First-principles data

anatase TiO2, Ni-on-Ti substitution (Ni_{Ti}), charge -2, spin 1, about D2d symmetry, nucleus: Ti with 6 O at 1.83 to 2.00 Å, 3.74 Å from the atom with the most spin, mean of 4 alike; DD-PBE0 on HSE06 geometries (remark: not checked against measurements); quadrupole coupling eQVzz/h of ⁴⁷Ti: -22.1 MHz